Computed values

Sb2Se3 (P21/c)
functional: r2SCAN+rVV10
calculated bandgap: 1.12 eV
experiment: Sb2Se3 (orthorhombic, Pnma): band gap = 1.2 eV

kravtsovite (Ag₂PdS)
functional: DFT-PBEsol
calculated bandgap: 0.00 eV

ordered Mg₀.₂Zn₀.₈Te (I-4)
functional: HSEsol
calculated bandgap: 2.42 eV

BeCs₂O₂ (P2₁/c)
functional: DFT-HSE06
calculated bandgap: 4.14 eV

ordered Mg₀.₂₅Cd₀.₅Zn₀.₂₅Se (I-42m)
functional: DFT-HSE06
calculated bandgap: 2.19 eV

CaGe2O3 (Pnma)
functional: DFT-HSE06
calculated bandgap: 1.91 eV

In₂MoO₆ (P321)
functional: DD-r2SCANH with spin-orbit coupling
calculated bandgap: 3.81 eV

La₂O₄ (P2₁/m), no spin
functional: r2SCAN0
calculated bandgap: 6.19 eV

SSc₂Se₂ (Fddd)
functional: DFT-HSE06
calculated bandgap: 1.55 eV

As₄Ga₂MgPb (I-42m)
functional: r2SCAN+rVV10
calculated bandgap: 0.41 eV

AsSbSe₃ (Pnma)
functional: r2SCAN+rVV10
calculated bandgap: 0.66 eV

Ca3BiN (P63/mmc)
functional: DFT-HSE06
calculated bandgap: 1.25 eV